Calculated properties

Task: estimate the PBE result for a tetragonal NiAl₄(001) slab in I4/m (3.9 Å thick layer).
Answer: vacuum work function 4.15 eV

Q: What does WC give for the (110) surface of MnZn in Pm-3m (8.3 Å film)?
A: The vacuum work function is 4.72 eV.

When Sn (I41/amd) is measured, the work function is 4.37 eV.
Q: What does PBE give for a β-tin(001) slab in I4₁/amd (12.9 Å thick layer)?
A: The vacuum work function is 4.18 eV.

Task: estimate the r²SCAN result for an orthorhombic NbMo₂(100) slab in Fmmm (7.9 Å thick layer).
Answer: vacuum work function 3.96 eV

Task: estimate the PBE result for the (100) surface of orthorhombic Cu2GeSe3 in Imm2 (8.0 Å film) (remark: doubtful).
Answer: vacuum work function 5.03 eV

Q: What does PBE+D3(BJ) give for a sheet of TiSnS2Se2 in P2/m (1 layer)?
A: The vacuum work function is 5.83 eV.

Q: What does r2SCAN+SOC give for an orthorhombic ZrTiSi₂(100) slab in Pmn2₁ (9.2 Å thick layer)?
A: The vacuum work function is 3.66 eV.

Q: What does HSE03 give for a trigonal MgMnMo₂N₄(112̄0) slab in P3̄m1 (7.1 Å thick layer) (remark: doubtful: this k-mesh is coarse for a metal)?
A: The vacuum work function is 4.18 eV.

Q: What does RPBE give for a free-standing 2D crystal of BC₈ (distant dopant pair) (remark: doubtful)?
A: The vacuum work function is 5.37 eV.

Q: What does optB86b-vdW give for a trigonal WAlN₂(112̄0) slab in P3m1 (9.0 Å thick layer)?
A: The vacuum work function is 3.89 eV.

Q: What does LDA give for a monoclinic HfZrH₄(010) slab in C2/m (7.0 Å thick layer)?
A: The vacuum work function is 3.30 eV.

Task: estimate the WC result for the (100) surface plane of tetragonal GeAs (germanium arsenide) in I4mm (16.8 Å thick layer).
Answer: vacuum work function 4.83 eV

Q: What does r2SCAN+SOC give for a rhombohedral PdIr(101̄1) slab in R3̄m (4.7 Å thick layer)?
A: The vacuum work function is 5.19 eV.

In the lab, WN (phase not stated) shows a work function of 5 eV (capacitor top electrode material).
Q: What does PBEsol give for a δ-tungsten mononitride(112̄0) slab in P6̄m2 (10.0 Å thick layer)?
A: The vacuum work function is 4.54 eV.

Q: What does PBEsol+D3(BJ) give for Br_Se (site 3 of 4) in a sheet of Sb₃GaSe₄Te₂ (1 of 8 replaced) (remark: doubtful)?
A: The vacuum work function is 4.51 eV.

In experiments on NiO (Fm-3m), the work function is 6.3 eV (photoemission spectroscopy).
Task: estimate the RPBE result for the (101) surface plane of tetragonal NiO (nickel oxide) in P4₂/mmc (12.1 Å thick layer).
Answer: vacuum work function 4.83 eV